When a foreign Co atom on the (111) crystal face of Cu (copper) (#225) ((557) vicinal, no reconstruction, ⟨110⟩/{100} steps, terrace width 12.4 Å, Co terrace adatom (fcc hollow), Co–Co separation 7.6 Å along the step direction) is calculated with DFT-PBEsol (remark: converged only to about 0.04 eV), the work function change relative to the clean surface is -0.36 eV.
When a foreign Fe atom on the (111) crystal face of Pt (platinum) (#225) (Fe substituting for an edge Pt atom of the close-packed B-type step (triangular microfacet) on unreconstructed vicinal (332), terrace width 12.8 Å, one Fe per 8.3 Å of step) is calculated with DFT-PBEsol (remark: converged only to about 0.04 eV), the work function change relative to the clean surface is -0.01 eV.
We ran DFT-PBEsol on a foreign In atom on the (111) crystal face of Co (cobalt metal) (#225) (In substituting for an edge Co atom of the close-packed B-type step (triangular microfacet) on unreconstructed vicinal (332), terrace width 11.3 Å, one In per 7.3 Å of step) (remark: converged only to about 0.04 eV) and found that its work function change relative to the clean surface is -0.04 eV.